| compound | theory | electron density of states mass [m_e] | effective density of conduction states at 300 K [per cm³] | distance to the next conduction band [eV] | hole mass [m_e] | hole density of states mass [m_e] | effective density of valence states at 300 K [per cm³] |
|---|---|---|---|---|---|---|---|
| stibnite (diantimony trisulfide) | r2SCAN+rVV10 | 1.6 | 4.9e+19 | 0.00 | 1.0 | 1.1 | 3.1e+19 |